First-principles data

DFT-HSE06 predicts that scandium replacing gallium in GaAs has an only stable charge state q of 0.00 e.

ωB97M-V//ωB97X-D3(BJ) predicts that the gas-phase unimolecular decomposition of the CF3CH2CH3 cation to CH3CHCF3 + H⁺ (parent molecule: 1,1,1-trifluoropropane) (remark: not checked against measurements) has a D(0 K) of 6.21 eV.

HSE06 on r2SCAN geometries gives an O atom (neighbours Ga at 1.83 Å (which has 4 O), Ga at 1.88 Å (3 O), Zn at 2.09 Å (4 O); 2.89 Å from the defect) at an O vacancy (charge +1; the missing O was bonded to 3 Ga; nearest metals Ga at 1.6 Å, Ga at 2.3 Å, Ga at 2.5 Å, Ga at 2.9 Å and Ga at 3.3 Å) in a-GaZnO (Ga:Zn = 5:1) (remark: not checked against measurements; a learned potential made the glass; it may ionize in a larger cell; this form is never the stable one in HSE06) an isotropic hyperfine interaction constant of the ¹⁷O nucleus of -67.5 MHz, a ¹⁷O hyperfine coupling Axx (smallest-magnitude principal value) of -56.2 MHz, an intermediate-magnitude principal component of the oxygen-17 hyperfine interaction of -56.8 MHz and a ¹⁷O hyperfine coupling Azz (largest-magnitude principal value) of -89.6 MHz.

r2SCAN+rVV10 predicts that a shorted capacitor of wurtzite AlN (0001) between IrO2-ended SrIrO3(001) electrodes (8 cation planes thick, cubic perovskite SrIrO3 strained to fit the film, single domain, at the interface that the polarization points away from) (remark: not checked against measurements; an electrode reconstructed; an interface reacted) has a N_contacts/A for Al(film)–O(electrode) of 13.3 per nm², a smallest interatomic separation between film-side Al and electrode-side O of 1.78 Å, a mean interfacial bond length between film Al and electrode O of 1.81 Å, a N_contacts/A for N(film)–Ir(electrode) of 16.0 per nm², a smallest interatomic separation between film-side N and electrode-side Ir of 1.81 Å and a mean interfacial bond length between film N and electrode Ir of 2.01 Å.

scalar-relativistic r2SCAN gives an isolated neutral F–Cr atom pair (lowest electronic state found) a relative energy E_rel of the second-lowest vs. the lowest electronic configuration found at 0.125 Å of 0.68 eV, a relative energy E_rel of the second-lowest vs. the lowest electronic configuration found at 0.15 Å of 0.45 eV, a relative energy E_rel of the second-lowest vs. the lowest electronic configuration found at 0.2 Å of 0.37 eV, a relative energy E_rel of the second-lowest vs. the lowest electronic configuration found at 0.25 Å of 0.65 eV, a relative energy E_rel of the second-lowest vs. the lowest electronic configuration found at 0.35 Å of 0.75 eV and a relative energy E_rel of the second-lowest vs. the lowest electronic configuration found at 0.4 Å of 0.37 eV.

ωB97M-V//ωB97X-D3(BJ) gives gaseous Ru(O)H⁻ (anion of: hydridooxoruthenium) (remark: a ground state's spin is unsure) a ground state multiplicity M of 3.

transition-state theory on rev-vdW-DF2//r2SCAN+rVV10 gives tricarbonyl(trimethylenemethane)ruthenium adsorbed on a full inhibitor layer of (dimethylamino)trimethylsilane (bound by SiMe3(NMe2) + H* → SiC3H9* + C2H7N; 2.0 per nm²), less one molecule per cell, on β-Si3N4(0001) with 6.0 OH and 6.0 NH per nm² (1.50 nm² cell) (remark: not checked against measurements; the slab has a lower form; with estimated vibrations) a log10 of the molecular desorption rate constant in s⁻¹ at 150 °C of 12.1.

HSE06 on r2SCAN geometries predicts that an O atom (bonded to 1 In, 2 Ga and 1 Zn; 2.89 Å from the defect) at an O vacancy holding one H (charge -1; as H on metal; the missing O was bonded to 2 In and 2 Ga; nearest metals In at 2.0 Å, In at 2.3 Å, Ga at 2.3 Å, Ga at 2.3 Å and In at 2.9 Å) in amorphous 3:2:1 indium-gallium-zinc oxide (remark: such values missed their lab check; a learned potential made the glass; it may ionize in a larger cell; metals trap two of the electrons, and in HSE06 such forms are almost never as stable as charge +1) has a C_Q(¹⁷O) of 3.14 MHz.

ωB97X-D3(BJ) predicts that the gas-phase reaction MoO2Br2 + SiH(NH2)3 → MoH(O)2Br + SiBr(NH2)3 (second reactant: a molecular model of a hydride on nitride; surface modeled: silicon nitride) has a Mo–Br bond distance (reacting bond, first reactant) of 2.38 Å, a Mayer bond order (MBO) of the reactive Mo–Br bond in the first reactant of 1.03, an atomic charge of Mo in the first reactant from Hirshfeld population analysis of 0.83 e, a length of the reacting Si–H bond in the second reactant of 1.49 Å, a MBO(Si–H) for the reacting bond in the second reactant of 0.95 and a Hirshfeld partial charge on the Si atom of the second reactant of 0.42 e.

DFT-r2SCAN gives an excess Zr atom in non-crystalline Ta2N (relaxed from the largest voids, mean over sites) (remark: a learned potential made the glass) an atoms-in-molecules (AIM) charge on Zr at the saddle of the easiest diffusion jump of 1.41 e, a VB(Zr) at the TS of the lowest-Ea hop of 14.1 Å³, a Zr magnetic moment at the saddle point of the easiest hop of 0.0 μ_B and a Zr nearest-neighbor distance in the transition state of the easiest hop of 2.19 Å.

r2SCAN+rVV10 predicts that monoclinic (P21/c) Hf0.5Zr0.5O2 with La on 6.25% of the cation sites, Ge on 3.12% of the cation sites and compensating vacancies on 1.56% of the O sites (stress-free, one quasi-random Zr15Hf14La2GeO63 cell) (remark: not checked against measurements) has a relative energy (polar Pca2_1 phase = 0) of -16.9 meV per formula unit.

r2SCAN+rVV10 gives polar orthorhombic (Pca21) ZrO2 with Ba on 3.12% of the cation sites and compensating vacancies on 1.56% of the O sites ((111) film at -1% biaxial strain, one quasi-random Zr31BaO63 cell) (remark: not checked against measurements) a cell parameter a of 5.268 Å, a cell length b of 5.043 Å and a c lattice parameter of 5.088 Å.

r2SCAN+rVV10//rev-vdW-DF2 gives CH3CHCH* on Ru(0001) (remark: the same calculation in rev-vdW-DF2 missed its lab check) a formation energy relative to CH4(g) and H2(g) of 1.76 eV.

r2SCAN + Boltzmann transport with a constant relaxation time predicts that L21 Ni2HfSn (r2SCAN structure) (remark: this method missed its lab check on Hall coefficients for a constant mean free path) has an ordinary low-field Hall coefficient RH at 295 K (negative for electrons) of 1.96 ×10⁻¹⁰ m³/C.

DFT-r2SCAN gives an O atom (bonded to 1 In, 1 Ga and 2 Zn; 2.91 Å from the defect) at interstitial H (charge -1; as a hydroxyl; nearest metals Ga at 2.4 Å, Zn at 2.7 Å, Ga at 2.9 Å, In at 3.1 Å and In at 3.2 Å) in amorphous 1:3:2 indium-gallium-zinc oxide (remark: not checked against measurements; a learned potential made the glass; metals trap two of the electrons, and in HSE06 such forms are almost never as stable as charge +1; includes a lasting rearrangement of the glass; without the cell's charged background, about 0.2 eV higher per unit of positive charge; with the core hole its sign may differ) an initial-state ΔBE(O 1s) vs. the O mean in the defect-free film of -0.41 eV and an O 1s binding energy shift without final-state effects, relative to the same atom in the absence of the defect of -0.17 eV.

transition-state theory on RPBE-D3(0) on r2SCAN+rVV10 geometries predicts that atomic fluorine (one atom) on free-standing pristine ML 1H-WS2 (remark: not checked against measurements; the atom probably desorbs more easily than it passes; rough, by a factor of ten or more; no tunnelling) has a base-10 logarithm of the through-sheet barrier-crossing rate in s⁻¹ (from the landing position, 25 °C) of -54.9 and a base-10 logarithm of the through-sheet barrier-crossing rate in s⁻¹ (from the landing position, 400 °C) of -17.9.

B2GP-PLYP-D3(BJ)//ωB97X-D3(BJ) gives the gas-phase dissociative electron attachment e⁻ + GeH2(NMe2) → GeH2⁻ + NMe2 (remark: not checked against measurements) a minimum energy thermochemically required for the reaction at 0 K of 1.16 eV.

DFT-HSE06 predicts that magnesium replacing indium complexed with fluorine replacing oxygen in c-In2O3 (charge +1, spin 1/2, on the In site with 6 O at a mean 2.18 Å, about C1 symmetry, nucleus: In with 6 O at 2.12 to 2.29 Å, 2.29 Å from the atom with the most spin) (remark: the isotropic part lacks core polarization) has a smallest-magnitude principal component of the indium-115 hyperfine interaction of -49.9 MHz, a principal ¹¹⁵In hyperfine coupling constant of intermediate magnitude of -51.9 MHz and a largest-magnitude principal value of the ¹¹⁵In hyperfine tensor of -57.9 MHz.

r2SCAN+rVV10 predicts that the reaction Si-H + NH3 → Si-NH2 + H2 of one molecule with one Si-H bond in hydrogenated amorphous silicon carbonitride (SiCN:H) with 21% H (modelled as Si46N32C26H28) (at the bond with the lowest transition state found) (remark: barely checked against measurements; the glass is a bond-switching model; this glass's gap and easiest reactions may be those of defects; probably about 0.2 eV too low, to judge by coupled cluster on molecules) has a reaction barrier measured from the molecule's most stable state beside the bond of 1.02 eV.

HSE06 + Boltzmann transport with a constant mean free path predicts that B19 WIr [Pmma] (r2SCAN structure, axes b < a < c) (remark: not checked against measurements) has a Δρ⊥/ρ0 (orbital, averaged over three axes, Bλ = 100 T·nm) of 0.81 %, a Δρ⊥/ρ0 (orbital, averaged over three axes, Bλ = 1000 T·nm) of 21 %, an orbital Δρ∥/ρ0 averaged over three axes at Bℓ = 100 T·nm of 0.22 % and an orbital Δρ∥/ρ0 averaged over three axes at Bℓ = 1000 T·nm of 4.8 %.

DFT-r2SCAN gives an O atom (bonded to 2 In and 1 Zn; 3.75 Å from the defect) at interstitial H (charge -1; as a hydroxyl; nearest metals Zn at 2.4 Å, Zn at 2.4 Å, Zn at 2.5 Å, In at 2.7 Å and In at 3.0 Å) in a-InZnO (In:Zn = 1:1) (remark: not checked against measurements; a learned potential made the glass; it may ionize in a larger cell; metals trap two of the electrons, and in HSE06 such forms are almost never as stable as charge +1; without the cell's charged background, about 0.2 eV higher per unit of positive charge; with the core hole its sign may differ) an initial-state ΔBE(O 1s) vs. the O mean in the defect-free film of -0.35 eV and an O 1s binding energy shift without final-state effects, relative to the same atom in the absence of the defect of -0.12 eV.

HSE06-D3(BJ)//r2SCAN+rVV10 gives the reaction ZrI3* + F* + HI(g) → ZrI4* + HF(g) at a top Zr atom (originally bonded to 6 F) on β-ZrF4(100) (1.54 nm² cell) (remark: not checked against measurements) a ΔE_rxn for the ligand-uptake step of 0.72 eV.

scalar-relativistic r2SCAN predicts that an isolated pair of neutral Mg and Ta atoms (lowest electronic state found) has an ε_HOMO(R = 2 Å) of -3.81 eV, an ε_HOMO(R = 2.2 Å) of -3.79 eV, an ε_HOMO(R = 2.4 Å) of -3.74 eV and an ε_HOMO(R = 2.6 Å) of -3.64 eV.

RPBE on rescaled PBEsol geometries predicts that the [1-10] step on the (110) surface of Ta [Im-3m] (unreconstructed, one layer high) (remark: the same calculation in r2SCAN+rVV10 missed its lab check) has a step energy per unit length normalized to that of the step along [001] of 1.48 and an isolated-ledge energy per unit length extrapolated from vicinal surfaces with 4.9–14.8 Å wide terraces of 169.3 meV/Å.

LAK on r2SCAN geometries predicts that an In atom (bonded to 6 O; 2.56 Å from the defect) at interstitial H (charge -1; as a hydroxyl; nearest metals In at 2.6 Å, Zn at 2.7 Å, In at 2.8 Å, Zn at 2.8 Å and Zn at 2.9 Å) in a-InZnO (In:Zn = 1:2) (remark: such values missed their lab check, which had only other elements; a learned potential made the glass; metals trap two of the electrons, and in HSE06 such forms are almost never as stable as charge +1; includes a lasting rearrangement of the glass) has a ¹¹⁵In nuclear quadrupole coupling constant (C_Q) of -141 MHz.

LDA on r2SCAN+rVV10 geometries gives a freestanding (010)-oriented antipolar Pbca Hf0.5Zr0.5O2 thin film with a thickness of 6 cation layers (indexed on a 10.0 × 5.2 × 5.1 Å cell, Hf and Zr in alternate planes, at +3% biaxial strain, bare) (remark: not checked against measurements; it may have no barrier to the lower form; only metastable) a surface energy per unit area (mean of both faces, relative to the equally strained crystal) of 1.62 J m-2, an energy relative to the unstrained bulk monoclinic (P21/c) phase of 597.6 meV per cation and a size of the vacuum-level shift from one face to the other of 0.39 eV.

r2SCAN-D4//ωB97X-D3(BJ) gives the gas-phase dissociation GaMe(OH)2 → Ga(OH)2 + CH3 (remark: not checked against measurements) a 0 K bond dissociation energy of 2.96 eV.

RPBE on r2SCAN+rVV10 geometries gives Co on free-standing 1L h-BN with a V_B under +2% biaxial strain (tensile) (remark: the same calculation in r2SCAN+rVV10 missed its lab check) an E_ads at the most favorable site, referenced to the isolated atom, positive for binding of 7.50 eV, an energy of the transition state for crossing the sheet, with the free atom as zero of -6.95 eV, a ΔE_min (ref. adatom on pristine sheet) of -7.42 eV and a saddle-point energy for permeation through the sheet, relative to an adatom on the pristine sheet of -6.87 eV.

r2SCAN+rVV10 predicts that monoclinic (P21/c) ZrO2 with Sc on 3.12% of the cation sites and Cl on 1.56% of the anion sites (stress-free, one quasi-random Zr31ScO63Cl cell) has an ECN of Cl of 3.1 and a mean bond length around Cl of 2.483 Å.

DFT-r2SCAN gives a nickel interstitial complexed with zinc on a lattice site in Si (net spin 2 μB at charge 0 and 1 μB at charge -1) (remark: the spin is unsure; from an extrapolated curve; such barriers missed their lab check, and real ones can be far lower) a classical activation energy for electron capture at charge 0, from the CC diagram of 0.10 eV and a classical barrier for hole capture at charge state -1 (configuration-coordinate diagram) of 0.80 eV.

scalar-relativistic CCSD(T) predicts that an isolated neutral Mo–Pd atom pair (lowest electronic state found, head-on collision, by centre-of-mass energy) (remark: not checked against measurements) has a distance of closest approach at 10 eV of 1.597 Å, a distance of closest approach at 30 eV of 1.382 Å, a distance of closest approach at 100 eV of 1.136 Å, a distance of closest approach at 300 eV of 0.914 Å, a distance of closest approach at 1000 eV of 0.688 Å and a distance of closest approach at 3000 eV of 0.4879 Å.

r2SCAN+rVV10 gives one Ne atom in OSG (SiCOH) with one methyl group per three Si atoms (modeled as Si30C10O55H30) (at one cell's lowest site, centred 3.03 Å from the nearest atom of the undisturbed glass, closest contact Ne to O 3.04 Å) (remark: not checked against measurements; the glass is a bond-switching model) a gas insertion energy E_ins (w.r.t. the free gas, negative for binding) of -0.14 eV and a ZPE correction to the solution energy of 0.01 eV.